Calculated properties

MnPtIr2 (space group Pmmm), using the Co2PtMn cell parameters by PBEsol => density of electronic states g(E) within roughly 0.4 eV on either side of the Fermi level 0.898 states/eV per atom
Pb2Ti3Hf (space group P-3m1), using the HfTi3Sn2 cell parameters by PBEsol (remark: doubtful: the average over energy may be far from the value at the Fermi level itself, and can even change the other way) => density of electronic states g(E) within roughly 0.4 eV on either side of the Fermi level 0.957 states/eV per atom
PtNbS2TeSe (space group P1), P1 configuration, 60% heteroatomic pairs by r2SCAN+D3(BJ) => density of electronic states g(E) within roughly 0.4 eV on either side of the Fermi level 0.468 states/eV per atom, energy relative to the P1 ordering with 80% unlike pairs 1.146 meV per atom
NbSeS (space group P-3m1), P-3m1 configuration, 25% heteroatomic pairs by rev-vdW-DF2 => density of electronic states g(E) within roughly 0.4 eV on either side of the Fermi level 0.537 states/eV per atom